Computed values

formula; symmetry; system; method; E_vac − E_CBM [eV]
orthorhombic Ba2Si; #62; (010) facet, 10.5-Å-thick slab; HSE06; 1.8